Computed values

* InGa2N2Sb (No. 8): HSE06 (remark: doubtful: it relaxed to a cell whose proportions differ from the given one's by over 8%) ΔEf 0.05 eV/atom
* SnAuZr6 (No. 200): PBEsol ΔEf -0.44 eV/atom
* Cu3Pt2 (No. 166): vdW-DF-C09 electronic DOS in a window of about ±0.2 eV centered on the Fermi energy 0.365 states/eV per atom
* V2ZrS4Se2 (No. 164), (0001)-plane biaxial strain: -1.5%: rVV10+SOC electronic DOS in a window of about ±0.2 eV centered on the Fermi energy 0.398 states/eV per atom, maximum local spin moment 1.101 μ_B, maximum absolute m_orb over all atomic sites 0.011 μ_B
* SrCa2Mg6N6 (P-31m): r2SCAN theoretical density 3.255 g/cm3, mean NN distance 2.214 Å, a-axis length 6.166 Å, c-axis lattice parameter 6.162 Å, mean separation ⟨d⟩ between strontium and its 6 closest neighbors 2.671 Å, mean separation ⟨d⟩ between calcium and its 6 closest neighbors 2.649 Å
* ordered In0.2Ga0.4Al0.4As (No. 119), -1.5% axial strain in the [110] direction: GFN1-xTB (tight binding) average volume per atom 23.3 Å³/atom
* Zn2Sr (No. 191): LDA softest optical mode frequency at q = 0 (negative if unstable) 120.3 cm^-1
* AgPtW (No. 129), (001)-plane biaxial strain: -1.2%: EAM (force field) average volume per atom 16.3 Å³/atom
* ordered Ba0.75Sr0.25O2 (No. 71): MACE-MPA-0+D3(BJ) (machine-learned potential) isotropic shear modulus μ (Hill approximation) 32.02 GPa, Young's modulus E in the Hill approximation 85.46 GPa, maximum phonon frequency at Γ (simulation cell) 922.1 cm^-1, ν (Hill average) 0.334, speed of sound (longitudinal, polycrystalline) 4.944 km/s, transverse sound velocity vt of the polycrystalline aggregate 2.466 km/s
* Ga4Ir3Ru (No. 229): LDA incompressibility 264 GPa
* Ag2BaGeS2Te2 (No. 5): PBEsol ΔEf -0.61 eV/atom
* Li2RbSbBr6 (No. 148): HSE06 softest optical mode frequency at q = 0 (negative if unstable) 37.64 cm^-1